DFT results

With transition-state theory on optB88-vdW//r2SCAN+rVV10, we obtain for tricarbonyl(trimethylenemethane)ruthenium adsorbed on amorphous WO3 with 4.1 OH per nm² (a model of tungsten's native oxide) (1.46 nm² cell, gas at 10 Pa) (remark: not checked against measurements; one patch of a glass that a learned potential made) a log10 of the equilibrium fractional coverage by the intact molecule, ignoring reactions (250 °C) of -5.9.
With HSE06-D3(BJ)//r2SCAN+rVV10, we obtain for the reaction O-H* + Ru(tmm)(CO)3 → O-Ru(CO)3(tmm·H)* (Ru(tmm)(CO)3 = tricarbonyl(trimethylenemethane)ruthenium) at a full inhibitor layer of butylphosphonic acid (bound by BuPO3H2 + OH* → PC4H10O3* + H2O; 3.4 per nm²), less one molecule per cell, on amorphous TiO2 with 4.1 OH per nm² (1.46 nm² cell) (remark: not checked against measurements; a higher saddle may lie on the way; a lower path may exist; from a constrained structure, not a true saddle; one patch of a glass that a learned potential made; the reference layer relaxed to a lower form) a transition-state energy (relative to the separated reactants) of 2.47 eV, an activation barrier (from the adsorbed state) of 3.04 eV and a shift of the transition-state energy by the inhibitor (inhibited less uninhibited surface, each at its best site) of 2.25 eV.
With HSE06 on r2SCAN geometries, we obtain for an O atom (bonded to 3 In; 2.79 Å from the defect) at an O vacancy holding one H (charge +1; as H on metal; the missing O was bonded to 2 In and 1 Ga; nearest metals In at 2.0 Å, Ga at 2.0 Å, In at 2.1 Å, Ga at 3.0 Å and In at 3.5 Å) in low-density amorphous structure of InGaZnO4 at 5.24 grams per cubic centimetre (remark: such values missed their lab check; a learned potential made the glass) a quadrupole coupling C_Q of ¹⁷O of 4.93 MHz.
With LAK with a full core hole on r2SCAN geometries, we obtain for an O atom (neighbours Ga at 1.88 Å (which has 4 O), In at 2.10 Å (5 O), In at 2.11 Å (4 O); 2.62 Å from the defect) at an O vacancy (charge 0; the missing O was bonded to 4 In; nearest metals In at 1.7 Å, In at 1.9 Å, In at 2.4 Å, In at 2.7 Å and In at 3.5 Å) in amorphous multicomponent oxide with In, Ga and Zn cations in a mole ratio of 4:1:1 (remark: such values missed their lab check; a learned potential made the glass) a shift of the onset of the O K-edge absorption (relative to the same atom without the defect) of -0.36 eV and a shift of the centroid of the O K-edge absorption (relative to the same atom without the defect) of -0.35 eV.
Calculations on a surface Hf atom (bonded to 7 O; 3.3 Å below the surface's top heavy atom; one of 2 alike) of amorphous HfO2 with 6.7 OH per nm² with PBEsol ΔSCF on r2SCAN+rVV10 geometries (remark: its lab check passed, but had no case like this; one small patch, and a learned potential made the glass; less sure for a transition metal in a compound) yield a core-level Hf 4f7/2 binding-energy shift (relative to the substrate's own line) of 0.19 eV.
With a collision-limit estimate on PBE0-D3(BJ), we obtain for the gas-phase reaction [La(OtBu)3]2 → 2 La(OtBu)3 (remark: not checked against measurements) a log10 of an upper bound on the high-pressure rate constant in s⁻¹ (200 °C) of -5.5, a log10 of an upper bound on the high-pressure rate constant in s⁻¹ (300 °C) of -1.0 and a log10 of an upper bound on the high-pressure rate constant in s⁻¹ (400 °C) of 2.2.
With B2GP-PLYP-D3(BJ)//ωB97X-D3(BJ), we obtain for gaseous TiMe2 (name: dimethyltitanium) (remark: the singlet is spin-contaminated, so the true gap is probably about twice this) an electronic energy of the singlet relative to the triplet of 0.38 eV.
Calculations on a surface O atom (bonded to Si, and to Zr of the adsorbate; 0.3 Å below the adsorbate-free surface's top heavy atom) beside reacted Zr(NMe2)4 (turned into C8H26N4Zr (with H2 from the slab, on O)) on α-cristobalite SiO2(101) with 4.9 single silanols per nm² (coverage 0.61 per nm²) with HSE06 ΔSCF on r2SCAN+rVV10 geometries (remark: its lab check passed, but had no case like this; other products may be lower) yield a core-level O 1s binding energy (from the vacuum level of the adsorbate-free surface, calibrated to one measured line) of 536.30 eV and a core-level O 1s binding-energy shift (relative to the substrate's own line) of -1.66 eV.
Calculations on Al(N(CH3)2)F2/CoAl(110) (Al/Co-terminated) with rev-vdW-DF2 yield a zero-point energy change on adsorption of 0.02 eV, a net Bader charge on the adsorbate of -0.35 e, a work function change on adsorption (one adsorbate per 0.91 nm²) of 0.03 eV and a highest harmonic wavenumber of the adsorbate of 3007 cm-1.
Calculations on the (110) surface of molybdenum covered with adsorbed ethylbenzene (1.75 nm² cell, PhEt: ethylbenzene) with optB88-vdW//rev-vdW-DF2 (remark: not checked against measurements) yield a mean adsorption energy per adsorbate (negative if bound) (0.6 per nm²) of -2.56 eV, a mean adsorption energy per adsorbate (negative if bound) (1.1 per nm²) of -2.53 eV, a mean adsorption energy per adsorbate (negative if bound) (1.7 per nm²) of -2.48 eV and a mean adsorption energy per adsorbate (negative if bound) (2.3 per nm²) of -2.36 eV.
With ωB97M-V/SMD//B3LYP-D4, we obtain for the aqueous cleavage of the Si-O bond of Si(OH)2-O in the ring Si(OH)2O(Si(OH)2O)2 (a cluster model of strained SiO2) by HF (3 further explicit waters, etchant at 1 mol/L, associative path) (remark: this method missed its lab check) a Gibbs energy of the reactant complex relative to the separated reactants (25 °C) of 10.2 kJ/mol, a Gibbs energy of the first transition state relative to the separated reactants (Si-F forms and H transfer, 25 °C) of 45.8 kJ/mol, a Gibbs energy of the intermediate relative to the separated reactants (adduct, 25 °C) of 36.3 kJ/mol, a Gibbs energy of the second transition state relative to the separated reactants (Si-O breaks and H transfer, 25 °C) of 40.8 kJ/mol and a Gibbs energy of the product complex relative to the separated reactants (25 °C) of -0.9 kJ/mol.
Calculations on a Ga atom (neighbours O at 1.82, 1.83, 1.86 and 1.92 Å; nearest metal Zn at 3.03 Å; 2.09 Å from the defect) at an O vacancy (charge +2; the missing O was bonded to 1 In, 2 Ga and 1 Zn; nearest metals Ga at 2.1 Å, Ga at 2.2 Å, In at 2.7 Å, Ga at 3.0 Å and Zn at 3.1 Å) in amorphous In-Ga-Zn oxide (In:Ga:Zn = 2:1:1) with r²SCAN (remark: not checked against measurements; a learned potential made the glass; includes a lasting rearrangement of the glass; without the cell's charged background, about 0.2 eV higher per unit of positive charge; with the core hole its sign may differ) yield an initial-state Ga 1s binding-energy shift (relative to its element's mean in the defect-free film) of 0.15 eV and an initial-state Ga 1s binding-energy shift (relative to the same atom without the defect) of -0.26 eV.
Calculations on the gas-phase reaction WOBr3 → WOBr2 + Br with RPBE//PBE0-D3(BJ) (remark: not checked against measurements; a ground state's spin is unsure) yield a reaction enthalpy at 298 K of 286.8 kJ/mol.
Calculations on gaseous AlMe2(tBu) (name: (tert-butyl)dimethylaluminium) with ωB97M-V//ωB97X-D3(BJ) (remark: not checked against measurements; the ion is at best metastable) yield an adiabatic electron affinity of -0.02 eV and an anion vertical detachment energy of 0.68 eV.
With PBEsol, we obtain for Co at the Σ11 (113)[1-10] symmetric tilt grain boundary in fcc Rh (substituting for Rh, 1.19 solute atoms per nm²) a magnetic moment of the Co solute of 1.72 μB.
With r2SCAN+rVV10, we obtain for a CuInP2S6-type monolayer of CuInP2S6 (at +2% biaxial strain, uniform polarization reversal at fixed lattice, starting with the dipole pointing up, s is the path length over all atoms) (remark: not checked against measurements) an electrostatic potential step at s = 0.36 Å (vacuum above minus below) of 0.44 V, an electrostatic potential step at s = 0.65 Å (vacuum above minus below) of 0.36 V, an electrostatic potential step at s = 1.05 Å (vacuum above minus below) of 0.22 V, an electrostatic potential step at s = 1.49 Å (vacuum above minus below) of 0.09 V, an electrostatic potential step at s = 1.74 Å (vacuum above minus below) of 0.03 V and an electrostatic potential step at s = 2.01 Å (vacuum above minus below) of 0.00 V.
Calculations on the gas-phase dissociative electron attachment e⁻ + InMe2 → InMe⁻ + CH3 with PBE0-D3(BJ)//ωB97X-D3(BJ) (remark: not checked against measurements) yield a thermochemical threshold energy at 0 K of 0.90 eV.
Calculations on non-polar orthorhombic (Pbcn) HfO2 with Zr on 25% of the cation sites, with the dopants filling adjacent cation planes in turn, normal to the polar phase's b axis (stress-free, Hf24Zr8O64 cell) with LDA yield a computed band gap (counting any defect levels) of 4.8 eV.
With LAK on r2SCAN geometries, we obtain for a Ga atom (bonded to 4 O; 3.09 Å from the defect) at interstitial H (charge -1; as H on metal; nearest metals In at 1.8 Å, Ga at 2.1 Å, Ga at 3.1 Å, Ga at 3.4 Å and Ga at 3.7 Å) in amorphous In-Ga oxide (In:Ga = 1:2) (remark: such values missed their lab check; a learned potential made the glass; usually not the lowest form at this charge) a quadrupole coupling C_Q of ⁷¹Ga of -21.8 MHz.
Calculations on 4H-SiC (P63mc) doped with germanium to 1.3×10²¹ cm⁻³ (2.78% of the silicon sites) (periodic array of neutral dopants, site beside 4 C (hexagonal), at the undoped r2SCAN lattice, site symmetry 3m, no spin-orbit coupling) with HSE06 on r2SCAN geometries (remark: not checked against measurements; another form is close in energy, and other methods may prefer it) yield a band velocity relative to the undoped band's (corrected for the array's band folding, conduction band, at the level that one electron per dopant would reach) of 1, a spectral weight kept by the unfolded band (conduction band, at the level that one electron per dopant would reach) of 98 %, a share of the band on Ge (conduction band, at the level that one electron per dopant would reach) of 1.5 % and a share of the band on the replaced atom before doping (conduction band, at the level that one electron per dopant would reach) of 1.9 %.
Calculations on the reaction Al(CH3)3(g) → Al(CH3)2* + CH3* (dissociative adsorption; Al(CH3)2 goes to the C atom and CH3 to the Si atom) at an atom of a step's edge and a top atom bonded to it (bare Si and bare C) on 4H-SiC(000-1) with bilayer-height steps and H termination away from the reaction site (2.62 nm² cell) with r2SCAN+rVV10 (remark: not checked against measurements) yield an adsorption energy before reaction (negative if bound) of -1.67 eV and a reaction energy (from the separated reactants to the product) of -3.28 eV.
With ωB97M-V/C-PCM//B3LYP-D4, we obtain for the Ge(OH)3-NH2 + HF2⁻ reaction in water (Ge–N cleavage, cluster model of an oxidized Ge nitride surface) (3 further explicit waters, etchant at 1 mol/L, an alternative to the lowest path found, associative path) (remark: this method missed its lab check) a Gibbs energy barrier at 25 °C (largest rise from the reactants or any minimum reached first) of 34.9 kJ/mol.
Calculations on I/CoSi2(111) adlayer system with atomic I on the Si termination (1.12 nm² cell) with rev-vdW-DF2 (remark: not checked against measurements) yield a mean formation energy per adsorbate (6.3 per nm², against I2(g)) of -1.23 eV, a mean formation energy per adsorbate (7.2 per nm², against I2(g)) of -1.18 eV and a mean formation energy per adsorbate (8.1 per nm², against I2(g)) of -1.13 eV.
With PBE0-D3(BJ), we obtain for gaseous SiEtCl3 a dipole moment of 2.15 D, a HOMO energy of -8.97 eV, a computed HOMO-LUMO gap of 8.58 eV, a zero-point energy of 187.7 kJ/mol, a standard entropy at 298 K of 386 J/(mol K) and a harmonic wavenumber of the strongest infrared band of 602 cm-1.